DFT results

| Crystal | Space group | Functional | net spin moment [μB/atom] |
|---|---|---|---|
| SnLi₂TeO₆ | #146 | r2SCAN+rVV10 | 0.00 |
| Ca2Hf2Al6C7 | P-3m1 | r2SCAN | 0.00 |